DFT results

YMnFeSi2 (F222), at 12 gigapascals
functional: PBEsol
DOS near EF (about ±0.4 eV): 0.735 states/eV per atom
spin polarization near the Fermi level: -32.75 %
max. atomic spin moment ms: 1.664 μ_B

Pb4Hg2Se3Te3 (Cm), at 1.5 gigapascals
functional: CHGNet 0.3.0 (machine-learned potential)
average volume per atom: 31 Å³ per atom

LaYO3 (R-3), +1.5% (11-20) biaxial strain, out-of-plane dimension fixed
functional: r2SCAN
E_strain: 5.923 meV atom⁻¹
mean in-plane stress (negative in compression): 3.835 GPa

Ca2MgPt4Al3 (P-4m2)
functional: MACE-MPA-0 (machine-learned potential)
lowest Γ-point phonon frequency excluding acoustic modes (imaginary reported as negative): 44.99 cm⁻¹

S (P3221), +0.5% uniaxial strain along [0001]
functional: LDA
calculated band gap Eg: 2.1 eV
lab value: unstrained S (Fddd): band gap 2.6 eV (300 K)

RuH3 (Pm-3m), lattice fixed to that of FeH3
functional: PBEsol
calculated band gap Eg: 0.0 eV

Pd7Ge3Si (P-6m2)
functional: r2SCAN
formation energy: -0.4 eV atom⁻¹

LiCa2CuO4 (P4/mmm)
functional: N12
single-crystal elastic constant C33: 213.5 GPa
single-crystal elastic constant C44: 32.27 GPa
polycrystalline Poisson's ratio ν (Hill average): 0.284
longitudinal sound velocity vl (polycrystalline): 6.891 km/s
transverse elastic wave velocity in the polycrystal: 3.787 km/s
Debye temperature from elastic wave velocities: 560.9 K

Ba2Pt6Si (C2/m)
functional: r2SCAN
average volume per atom: 20 Å³ per atom

TiNbWRu3 (P4mm)
functional: r2SCAN
formation energy: -0.3 eV atom⁻¹

BaMg5Ga2 (Immm)
functional: PBEsol
average volume per atom: 24 Å³ per atom

Nb3Mo5 (Imm2)
functional: optB88-vdW
DOS near EF (about ±0.2 eV): 0.531 states/eV per atom

EuCuSF (P4/nmm), +1% strain applied along the [001] axis
functional: HSE06
max. atomic spin moment ms: 6.707 μ_B

Cr2Ir (C2/m)
functional: PET-OMat-S (machine-learned potential)
average volume per atom: 13 Å³ per atom

Ti3Pd2Ni2P4 (Pm), lattice fixed to that of Zr3Pd2Ni2P4
functional: SCAN+rVV10
calculated band gap Eg: 0.0 eV

Fr2NiF6 (Fm-3m), -0.75% biaxial strain in the (001) plane
functional: r2SCAN
average volume per atom: 21 Å³ per atom